[DFT-r2SCAN] tetragonal Zr2Pd9In (#123): maximum ρλ over the transport axes = 37.5 ×10⁻¹⁶ Ω m²
[DFT-r2SCAN] PdTi3S6 (R-3): maximum ρλ over the transport axes = 60.5 ×10⁻¹⁶ Ω m²
[DFT-r2SCAN] rhombohedral YPt4Al3 (#166): maximum ρλ over the transport axes = 35.7 ×10⁻¹⁶ Ω m²
[DFT-r2SCAN] monoclinic AgZn2 (#8): maximum ρλ over the transport axes = 11.3 ×10⁻¹⁶ Ω m²
[DFT-r2SCAN] tetragonal Ti2W2Mn (#139): maximum ρλ over the transport axes = 15.5 ×10⁻¹⁶ Ω m², spin polarization of the current = -21 %
[DFT-r2SCAN] rhombohedral Sr2ZnSbO6 (#148): maximum ρλ over the transport axes = 28.2 ×10⁻¹⁶ Ω m², spin polarization of the current = -99 %
[r2SCAN+rVV10] orthorhombic Ba2GaGeTe5 (#36): maximum ρλ over the transport axes = 486 ×10⁻¹⁶ Ω m²
[DFT-r2SCAN] tetragonal V2NiRh5 (#139): maximum ρλ over the transport axes = 11.5 ×10⁻¹⁶ Ω m², spin polarization of the current = -16 %
[DFT-r2SCAN] hexagonal Nb2AuGa3 (#194): maximum ρλ over the transport axes = 48.4 ×10⁻¹⁶ Ω m²
[DFT-r2SCAN] hexagonal MnFeGe (#189): maximum ρλ over the transport axes = 27.7 ×10⁻¹⁶ Ω m², spin polarization of the current = 73 %
[DFT-r2SCAN] tetragonal Ni2RhPd (#139): maximum ρλ over the transport axes = 8.06 ×10⁻¹⁶ Ω m², spin polarization of the current = 22 %
[DFT-r2SCAN] orthorhombic Sr2ZnAl2 (#71): maximum ρλ over the transport axes = 51.1 ×10⁻¹⁶ Ω m²